Calculated properties

PBEsol on r²SCAN+rVV10 geometries predicts that a ferroelectric Pca2_1 Hf0.5Zr0.5O2(001) film sandwiched between Mo(110) electrodes under short-circuit conditions (8 cation planes thick, ordered alloy, bcc Mo strained to fit the film, abrupt single-domain model, polarization counted from cubic fluorite, with Ru in place of the metal of the electrode's first plane at its top interface, polarized toward the top interface) (remark: the same calculation in HSE06 missed its lab check; an electrode reconstructed) has a φ_Bn at the interface where P points from the electrode into the film of 1.46 eV, a φ_Bn at the interface where P points from the film into the electrode of 2.29 eV, a hole barrier Φ_h at the interface with negative bound polarization charge of 2.61 eV and a Φ_p (P pointing toward the interface) of 1.77 eV. TASK on r²SCAN+rVV10 geometries gives a tetragonal PbTiO3(001) film (space group P4mm) between two short-circuited SrO-terminated SrRuO3(001) electrodes (17 cation planes thick, ending in TiO2, cubic perovskite SrRuO3 strained to fit the film, abrupt single-domain model, with Nb in place of all the outermost cations at its top interface, polarized away from the top interface) (remark: the same calculation in HSE06 missed its lab check; sensitive to the k-mesh; carriers spilled into the film in r2SCAN+rVV10, so barriers and fields reflect a pinned band edge, not the interface; electrons in the film probably pin an interface's barrier) a φ_Bn at the interface where P points from the electrode into the film of 0.28 eV, a φ_Bn at the interface where P points from the film into the electrode of -0.28 eV, a hole barrier Φ_h at the interface with negative bound polarization charge of 2.23 eV and a Φ_p (P pointing toward the interface) of 2.79 eV.